DFT results

formula	system	method	remark	length of the new Cl-Si bond in the product [Å]
amorphous Si₃N₄ with surface densities of 4.3 NH₂ and 4.3 NH per nm²	reaction WCl5 → WCl5* (in which the surface's Si-N bond parts), 1.16 nm² surface unit cell	r2SCAN+rVV10	its edge-sharing tetrahedra may be unusually reactive; one patch of a glass that a learned potential made; the slab has a lower form	2.17